When Mo$_3$VSi$_4$ in Pmmm, no. 47 is calculated with DFT-HSE06, the DOS within ~0.2 eV of E$_F$ is 0.521 states/eV per atom.

When orthorhombic NiGe ((001) biaxial strain, ε = -2%) is calculated with DFT-PBEsol, the DOS within ~0.2 eV of E$_F$ is 0.336 states/eV per atom and the average of the two in-plane principal stresses (tension taken as positive) is -4.553 GPa.

We ran DFT-HSE06 on YWO$_4$ in Cmmm, no. 65 ((001) biaxial strain, ε = -1%) and found that its DOS within ~0.2 eV of E$_F$ is 0.351 states/eV per atom, its elastic strain energy is 2.528 meV atom⁻¹ and its average of the two in-plane principal stresses (tension taken as positive) is -2.614 GPa.

We ran DFT-PBEsol on KAg2SbSe4 in I-42m (+1% biaxial strain in the (100) plane) and found that its DOS within ~0.2 eV of E$_F$ is 0.036 states/eV per atom, its elastic strain energy is 0.364 meV atom⁻¹ and its average of the two in-plane principal stresses (tension taken as positive) is 0.202 GPa.

When HfIr$_2$In in Fm$\bar{3}$m, no. 225 is calculated with DFT-r2SCAN, the DOS within ~0.2 eV of E$_F$ is 0.913 states/eV per atom and the avg. Fermi velocity v$_F$ is 3.311 10⁵ m/s.

We ran vdW-DF-cx on V$_2$Rh$_3$ in Immm, no. 71 (4 GPa) and found that its DOS within ~0.2 eV of E$_F$ is 1.052 states/eV per atom.

We ran DFT-PBEsol on HfTaIn4 in P4/mmm and found that its DOS within ~0.2 eV of E$_F$ is 0.450 states/eV per atom, its G$_H$ is 35.56 GPa, its polycrystalline Young's modulus (Hill) is 94.77 GPa, its C$_{11}$ is 121.4 GPa, its C$_{12}$ is 94.98 GPa and its C$_{13}$ is 53.66 GPa.

When In$_2$MnCuF$_6$ in Fm$\bar{3}$m, no. 225 is calculated with rev-vdW-DF2, the DOS within ~0.2 eV of E$_F$ is 0.198 states/eV per atom, the DOS spin polarization near E$_F$ is 100 % and the max. atomic spin moment m$_s$ is 4.146 μ_B.

When Hf$_2$BSe in P6$_3$/mmc, no. 194 is calculated with BLYP, the DOS within ~0.2 eV of E$_F$ is 0.428 states/eV per atom.

When PbGe in Cm, no. 8 is calculated with DFT (LDA), the DOS within ~0.2 eV of E$_F$ is 0.319 states/eV per atom.

When Mo$_3$Co$_3$Al$_2$ in R32, no. 155 (4 GPa) is calculated with DFT-PBEsol, the DOS within ~0.2 eV of E$_F$ is 0.845 states/eV per atom.

We ran TPSS on ZrTaNb$_2$N$_4$ in P3m1, no. 156 and found that its DOS within ~0.2 eV of E$_F$ is 0.212 states/eV per atom.